First-principles data

## Ti2WCo (Cmmm)
PBEsol results
bulk elastic modulus: 198 GPa

## HfFe$_{2}$Al (Immm, #71)
MACE-MPA-0 (machine-learned potential) results
bulk elastic modulus: 162 GPa

## Ba$_{4}$Pd$_{8}$As$_{4}$BiSb$_{3}$ (Amm2, #38)
PET-OMat-S (machine-learned potential) results
bulk elastic modulus: 67 GPa

## NaCdAs (F-43m, #216)
LDA results
bulk elastic modulus: 52 GPa

## Mg$_{4}$Pd$_{3}$In (P4/mmm, #123)
PET-OMat-S (machine-learned potential) results
remark: doubtful: it relaxed to a cell whose proportions differ from the given one's by over 8%
bulk elastic modulus: 76 GPa

## Al$_{4}$SbTe$_{3}$ (I4/mmm, #139)
PET-MAD-S 1.6 (machine-learned potential) results
bulk elastic modulus: 65 GPa

## ordered Fr$_{2}$KI$_{1.5}$Cl$_{1.5}$ (P-3m1, #164)
SG4 results
bulk elastic modulus: 11 GPa

## ordered In$_{0.2}$Al$_{0.8}$P (Cm, #8)
PBEsol results
bulk elastic modulus: 83 GPa

## K$_{2}$MgZrSeS$_{3}$ (Pm, #6)
PBEsol results
bulk elastic modulus: 47 GPa

## Cd2Zn3S4Se (I-4m2)
Stillinger-Weber (force field) results
bulk elastic modulus: 74 GPa

## TlGeSbBr$_{6}$ (P312, #149)
PBEsol results
bulk elastic modulus: 16 GPa

## Mg$_{4}$Hf$_{2}$Zr$_{2}$Cu$_{3}$AgIn$_{4}$ (Cmm2, #35)
PET-OMAD-S (machine-learned potential) results
bulk elastic modulus: 87 GPa

## ordered Ba$_{0.25}$Sr$_{0.75}$Po (Pm-3m, #221)
PBEsol+D3 results
bulk elastic modulus: 37 GPa

## Sr$_{2}$Ir$_{3}$CuGa$_{4}$ (P-4m2, #115)
PET-MAD-S 1.6 (machine-learned potential) results
bulk elastic modulus: 104 GPa

## MgGeAsP (I212121)
HSE06 results
bulk elastic modulus: 67 GPa

## Tl₂HgSnTe₄ (No. 121)
r2SCAN results
bulk elastic modulus: 23 GPa

## Ir5InGa4 (P4/mmm)
SevenNet-0 (machine-learned potential) results
bulk elastic modulus: 196 GPa

## ordered Ga$_{0.5}$Al$_{0.5}$Bi (I-42d, #122)
PET-OMat-S (machine-learned potential) results
bulk elastic modulus: 35 GPa

## In$_{8}$Ga$_{4}$Sb$_{9}$P$_{3}$ (Fmm2, #42)
PET-OMAD-S (machine-learned potential) results
bulk elastic modulus: 49 GPa

## Ga$_{5}$N$_{2}$As$_{2}$Sb (R3m, #160)
MACE-MPA-0 (machine-learned potential) results
bulk elastic modulus: 70 GPa

## HfU$_{3}$N$_{4}$ (Pm-3m, #221)
MACE-MPA-0 (machine-learned potential) results
bulk elastic modulus: 232 GPa

## Ca$_{5}$Ag (P4/mmm, #123)
PET-OMAD-S (machine-learned potential) results
bulk elastic modulus: 21 GPa

## Sc6FeSe2 (P-62m)
PBEsol results
bulk elastic modulus: 84 GPa

## ScTi$_{4}$Ir$_{5}$ (P4/mmm, #123)
PBEsol results
bulk elastic modulus: 228 GPa